DFT results

At the DFT-r2SCAN level, YbHF (space group P4/nmm) shows a volume of 13 Å³ per atom.